DFT results

Compound, Case, Theory, Remark, Result
(MeCp)Ir(COD)-based thermal ALD of Ir on the Ir(111) substrate with N₂H₄ as the counter-reactant, "doses: 10 Pa for 2 s then 100 Pa for 10 s, with 5 s purges, cod: 1,5-cyclooctadiene", a mean-field microkinetic model on rev-vdW-DF2 (worse than guessing on published processes), "this model missed its lab check; the model has no sink for the precursor's carbon, so any that stays limits growth; rests on which adsorbates are assumed to crowd each other; the precursor may go on decomposing, so the real window may end far lower; the film may be impure; near this end, the cycles swing, perhaps falsely, and their mean is taken", lowest temperature of the ALD window (scanned from 50 to 400 °C) 400 °C
"thermal atomic layer deposition of Rh on Rh(111) from RhF₆ and H₂, with RhF₆ dosed first", "doses: 10 Pa for 2 s then 100 Pa for 10 s, with 5 s purges", a mean-field microkinetic model on r2SCAN+rVV10//rev-vdW-DF2 (worse than guessing on published processes), "this model missed its lab check; saturation is unsure, as dense layers rebuild the surface; the slab's lower magnetic state isn't used; the window has gaps", lowest temperature of the ALD window (scanned from 50 to 400 °C) 75 °C; highest temperature of the ALD window (scanned from 50 to 400 °C) 400 °C
"thermal ALD of Ru on Ru(0001) from Ru(CH3)Cp(CO)2, then H2O", "doses: 10 Pa for 2 s then 100 Pa for 10 s, with 5 s purges", a mean-field microkinetic model on optB88-vdW//rev-vdW-DF2 (worse than guessing on published processes), "this model missed its lab check; the model has no sink for the precursor's carbon, so any that stays limits growth", lowest temperature of the ALD window (scanned from 50 to 400 °C) 375 °C
"Mo(CH₂CHCH₂)₄ + O₂ + CH₃OH thermal ALD of Mo on an Mo(110) substrate, reactants dosed in the order listed", "doses: 10 Pa for 2 s then 100 Pa for 10 s then 100 Pa for 10 s, with 5 s purges", a mean-field microkinetic model on RPBE//rev-vdW-DF2 (worse than guessing on published processes), "this model missed its lab check; the precursor already loosens a ligand as it lands; the model has no sink for the precursor's carbon, so any that stays limits growth; saturation is unsure, as dense layers rebuild the surface", lowest temperature of the ALD window (scanned from 50 to 400 °C) 275 °C